Simulation summary

When a neutral S-on-C antisite in Zr4InC2S (P-6m2) (32-atom cell, from the pure elements) is calculated with HSE06 (remark: doubtful: it includes the strain energy of another functional's geometry), the formation energy E_f is -0.3 eV.

We ran MACE-MPA-0 (machine-learned potential) on neutral antisite Pt on the Ta sublattice (Pt_{Ta}) (8-fold site) in Ta8Pt (I4/mmm, No. 139) (27-atom supercell, Ta-rich conditions) and found that its formation energy E_f is 0.4 eV.